{"formula": "CdBiS2Cl", "sg": "C2/m", "case": "(010)-oriented surface, t_film = 7.9 Å", "xc": "r2SCAN+D3(BJ)", "specific surface energy [J m⁻²]": 0.48}